compound; symmetry; case; functional; remark; result
(010) Yb₂OS₂ surface; #14; 10.0 Å film; HSE06; 4f levels left out; theoretical lowest direct bandgap 3.376 eV
CdHg2S3; C2; neutral S vacancy (3-fold site), 24-atom cell, from the pure elements; LDA; doubtful: it includes the strain energy of another functional's geometry; defect formation enthalpy ΔHf 1.73 eV
(110) InTeS surface; #14; 8.4 Å film; HSE12; doubtful: it includes the strain energy of another functional's geometry; surface energy γ 0.29 J/m²
Y₃PdIn₂Al₃; #157; Bᵢ⁰, 27-atom cell, from the pure elements; r2SCAN+rVV10; -; defect formation enthalpy ΔHf 1.48 eV
TaNbSi₃C₅; #156; Ta(Nb)⁰, 40-atom cell; PBEsol; -; DOS within ~0.4 eV of EF 0.333 states/eV per atom
B2 ScPd; -; V(Pd)⁰, 32-atom cell, Sc-rich; r²SCAN; -; defect formation enthalpy ΔHf 0.30 eV
Cs₂IrCl₄Br₂; #139; -; PBEsol; -; volume 30.1 Å3/atom
Ta₂Ir₂AlSb; #122; -; PBEsol; -; volume 18.7 Å3/atom
Y₃PtAl₃Si₂; #189; -; PBEsol; -; volume 18.9 Å3/atom
Sr8BiSb2AsBr4; Pm; -; PBEsol; -; "reciprocal of the direction-averaged inverse hole effective mass 0.443 mₑ; E_mix (ref. Sr₄SbAsBr₂ and Sr₄BiSbBr₂, both P21/m) 3.456 meV/atom"
(112̄0) Nb₂CSb surface; #166; 6.5 Å film; HSE06; -; workfunction 4.05 eV
U₂Ir₂Ga; #127; -; PBEsol; -; volume 19.1 Å3/atom
MgB₄; #62; Fe(B) (6-fold site), 1 in 32; PBEsol; -; ΔE_sub 2.58 eV
VSn₃S₄Te₄; #156; -; r2SCAN+D3(BJ); -; "DOS within ~0.4 eV of EF 0.439 states/eV per atom; spin polarization P close to the Fermi level 27.94 %; maximum spin magnetic moment on a single atom 1.665 μ_B"
Mo₃Zn; #223; W(Mo), 1 in 24; r²SCAN; -; ΔE_sub 0.22 eV
Na2SiTeO6; R3; F substituting for O (4-fold site), 1 in 24; HSE06; -; "cell length a 5.014 angstrom; lattice parameter c 15.92 angstrom; relative variation of the volume per atom 1.683 %"
V₇Zn; #166; Al(Zn), 1 in 4; PBEsol; -; DOS within ~0.4 eV of EF 1.216 states/eV per atom
(112̄0) MgCdSe₂ surface; #166; 7.9 Å film; LDA; -; ionization energy 5.32 eV
GaAlSeS; #156; V(S)⁰, 36-atom cell, from the pure elements; HSE06+D3(BJ); doubtful: it includes the strain energy of another functional's geometry; defect formation enthalpy ΔHf 4.63 eV
Nb₈TaAl₃Mo₄; #221; -; MS1; doubtful: it includes the strain energy of another functional's geometry; E_mix (ref. Nb₂AlMo and Nb₂TaMo, both Fm3̄m) -30.93 meV/atom
ZrGeO4; I41/a; (101) surface, 13.3 Å film; r²SCAN; -; surface energy γ 1.70 J/m²
Ca2PtAu; P21/m; (010) surface, 4.4 Å film; HSE06; -; workfunction 3.11 eV
(112̄0) SrMg₂H₆ surface; #162; 10.2 Å film; HSE06; doubtful: the cells may differ in a second way, such as a distortion that only some of them made, so their differences needn't come from the stated change; E_vac − E_CBM 2.04 eV
MnCo₂Ge; #225; Ti(Mn), 1 in 8; PBEsol+DMFT; -; "max. long-lived d moment (PM state) 3.431 μ_B; maximum equal-time d-shell moment 3.608 μ_B"